an antiparallel bilayer of SnSe2 sliding from AbC AcB to AbC BaC stacking, at -4% biaxial strain, sites lettered from the bottom, anions in capitals by r2SCAN+rVV10 (remark: not checked against measurements) => lattice constant (fixed at the lone layer's with this strain) 3.663 Å, change in the electrostatic potential step (vacuum above minus below) -14.3 mV, switchable 2D polarization (half the magnitude of the change in the vertical dipole per area) 0.063 pC/m, interlayer binding energy 16.92 meV/Å², sliding barrier 14.73 meV per unit cell, sliding barrier per area 1.268 meV/Å²
perovskite SrTiO3 with 1 La for Sr and 1 Al for Ti in 4 formula units, lowest arrangement found, (111) film at -2% biaxial strain, space group P1, pseudocubic axes a ≤ b ≤ c, single domain at 0 K and fixed strain by r2SCAN+rVV10 with PBEsol's Born charges and ε∞ (remark: this method missed its lab check; for one orientation of the dopants; the cell is polar, so this may be a frozen ferroelectric's response; r2SCAN+rVV10 missed a lab check of how strain shifts anatase's soft mode; omits the quantum motion that keeps real SrTiO3 non-polar) => polarization induced by 1 MV/cm (normal to the film, in the softer sense) 6.28 μC/cm², energy density stored at 1 MV/cm (normal to the film, in the softer sense) 3.13 J/cm³
pre-reaction complex of the gas-phase protolysis WCl5 + CH3OH → W(CH3O)Cl4 + HCl, doublet by r2SCAN-D4//ωB97X-D3(BJ) (remark: not checked against measurements; strong spin-orbit coupling is left out) => enthalpy at 298 K relative to the separated reactants -80.2 kJ/mol
bare W(110), Mo(CO)6 adsorbed on a full inhibitor layer of butyltrihydroxysilane (bound by Si(nBu)(OH)3 → SiC4H11O3* + ½ H2; 5.4 per nm²), 1.48 nm² cell by optB88-vdW//r2SCAN+rVV10 (remark: not checked against measurements) => molecular adsorption energy (negative if bound) -0.57 eV